DFT results

ZrSnS2Se2, freestanding sheet by HSE06 (remark: doubtful: the gap is so narrow that the bands may be crossed or inverted) => calculated Eg^dir 0.902 eV